First-principles data

[DFT (LDA)] C3Si5 (Pm): DOS near EF (about ±0.2 eV) = 0.139 states/eV per atom
[DFT-PBEsol] MnFeCoNi₅ (No. 25), +3.6% biaxial strain in the (001) plane, other dimensions held: DOS near EF (about ±0.2 eV) = 0.792 states/eV per atom, spin polarisation near the Fermi level = -31.53 %, maximum spin magnetic moment on a single atom = 3.291 μ_B, E_strained − E_unstrained = 35.75 meV per atom, ⟨σ∥⟩ (tension positive) = 13.57 GPa
[DFT-r2SCAN] CdVN2 (R-3m), on the lattice of MnVN2 (remark: doubtful): DOS near EF (about ±0.2 eV) = 0.170 states/eV per atom, spin polarisation near the Fermi level = 99.98 %
[DFT-PBE] Pt₃Pd₅ (No. 35), -1% biaxial strain in the (001) plane: DOS near EF (about ±0.2 eV) = 1.890 states/eV per atom
[DFT-r2SCAN] Sr2TiNbO6 (I4/m), -2% uniaxial strain along [100]: DOS near EF (about ±0.2 eV) = 0.219 states/eV per atom, E_strained − E_unstrained = 4.040 meV per atom, uniaxial stress (+ tensile, − compressive) = -4.943 GPa
[DFT-PBE] Hf₂N (No. 136), +2.4% biaxial strain in the (110) plane, other dimensions held: DOS near EF (about ±0.2 eV) = 0.434 states/eV per atom
[TPSS] Hg2STe (R3m), +1.5% uniaxial strain along [11-20], other dimensions held: DOS near EF (about ±0.2 eV) = 0.055 states/eV per atom
[DFT-r2SCAN] IrCu₃ (No. 139): DOS near EF (about ±0.2 eV) = 0.718 states/eV per atom, avg. Fermi velocity vF = 2.472 10⁵ m/s
[DFT-PBEsol] La₂FeAlO₆ (No. 225): DOS near EF (about ±0.2 eV) = 0.448 states/eV per atom, spin polarisation near the Fermi level = -99.99 %, maximum spin magnetic moment on a single atom = 0.875 μ_B
[DFT-PBEsol] ordered Hf₀.₅Zr₀.₅N (No. 187), +3% biaxial strain in the (11-20) plane: DOS near EF (about ±0.2 eV) = 0.298 states/eV per atom
[DFT-PBEsol] Ti2CrN3 (P-3m1), +6.75% shear strain between [1-100] and [0001]: DOS near EF (about ±0.2 eV) = 0.469 states/eV per atom, spin polarisation near the Fermi level = 11.90 %, maximum spin magnetic moment on a single atom = 2.056 μ_B, E_strained − E_unstrained = 25.99 meV per atom, stress in shear = 13.32 GPa
[r2SCAN+D3(BJ)] LiMg₂Ag (No. 225): DOS near EF (about ±0.2 eV) = 0.315 states/eV per atom, avg. Fermi velocity vF = 11.06 10⁵ m/s, G_VRH = 30.93 GPa, VRH-averaged elastic modulus E = 77.33 GPa, stiffness matrix element C11 = 72.32 GPa, stiffness matrix element C12 = 41.20 GPa
[rSCAN] MoTaN₂ (No. 187): DOS near EF (about ±0.2 eV) = 0.573 states/eV per atom, avg. Fermi velocity vF = 3.341 10⁵ m/s
[DFT-PBEsol] TiWNi₂ (No. 123), on the lattice of TiWRu2: DOS near EF (about ±0.2 eV) = 1.561 states/eV per atom, avg. Fermi velocity vF = 2.303 10⁵ m/s
[DFT-r2SCAN] Pd₂InSb (No. 51): DOS near EF (about ±0.2 eV) = 0.328 states/eV per atom
[DFT (LDA)] antiperovskite Sc₃InC (No. 221) (remark: doubtful): DOS near EF (about ±0.2 eV) = 0.165 states/eV per atom